PtSe6SnTi (P312, trigonal) / N12-SX / computed VBM–CBM gap 0.83 eV
RhPd3 (Pmmn), on the lattice of RhNi3 / HSEsol / computed VBM–CBM gap 0.00 eV
Ge2MgS2Te (P-3m1) / r2SCAN meta-GGA / computed VBM–CBM gap 0.66 eV
HIMnO (Pmc2_1, orthorhombic), -2% equibiaxial strain in (010) / GGA-PBEsol / computed VBM–CBM gap 1.15 eV